monoclinic Ga3PAs2 in Cc; HSE06 hybrid DFT; cell length a: 6.862 Å; lattice parameter b: 11.89 Å; cell length c: 6.860 Å; calculated density: 4.909 g/cc; average nearest-neighbor distance: 2.398 Å; β (conventional cell): 109.4 deg
hexagonal InTi5 in P-62m, neutral indium antisite on the titanium site (next to 2 In and 10 Ti), In-rich limit, 36-atom supercell; DFT-LDA (remark: doubtful: it includes the strain energy of another functional's geometry); formation energy E_f: -0.7 eV
(100)-oriented tetragonal Ir2TiCaGe surface in I-4m2, 8.1 Å thick; HSE12s (remark: doubtful: it includes the strain energy of another functional's geometry); surface energy: 1.5 J m-2
(10-11)-oriented trigonal U2PN2 surface in P-3m1, 5.8 Å thick; DFT (PBEsol) (remark: doubtful: the average over energy may be far from the value at the Fermi level itself, and can even change the other way); D(E) averaged from about 0.2 eV below to about 0.2 eV above EF: 1.700 states/eV per atom